First-principles data

| formula | space group | case | method | cubic forces at classical thermal displacements percent of harmonic | four phonon percent of heat carrying phonons scattering | tunnelling percent of conductivity |
|---|---|---|---|---|---|---|
| K1 Na1 Nd1 O5 Ta1 | P4/nmm, no. 129 | T/K = 300 | r2SCAN meta-GGA | 16 | 12 | 12 |
| Cu4 Se4 Ti1 | I-42m, no. 121 | T/K = 300 | r2SCAN meta-GGA | 21 | 12 | 3 |